First-principles data

Calculations on tetragonal NbZrO$_{4}$ (P$\bar{4}$m2, no. 115) with r2SCAN meta-GGA yield an E$_{form}$ of -3.18 eV/atom. With MACE-MPA-0 (machine-learned potential), we obtain for orthorhombic Ge$_{2}$ZrTiO$_{6}$ (Amm2, no. 38) an E$_{form}$ of -2.37 eV/atom. With r2SCAN+rVV10, we obtain for RbTa2O5 (Cmmm) (remark: doubtful: it includes the strain energy of another functional's geometry) an E$_{form}$ of -2.91 eV/atom. With GGA-PBE, we obtain for trigonal NiIrRu (P3m1, no. 156) an E$_{form}$ of 0.07 eV/atom. With GGA-PBEsol, we obtain for cubic RuZrLaKO$_{6}$ (F$\bar{4}$3m, no. 216) an E$_{form}$ of -2.51 eV/atom. With r2SCAN+D3(BJ), we obtain for monoclinic AlGaInP$_{3}$ (Cm, no. 8) (remark: doubtful: it includes the strain energy of another functional's geometry) an E$_{form}$ of -0.53 eV/atom. With MACE-MPA-0 (machine-learned potential), we obtain for tetragonal TaZrPb$_{2}$O$_{6}$ (P4/mmm, no. 123) an E$_{form}$ of -2.39 eV/atom. With AM05, we obtain for InAlN2 (Pna21) (remark: doubtful: it includes the strain energy of another functional's geometry) an E$_{form}$ of -0.64 eV/atom.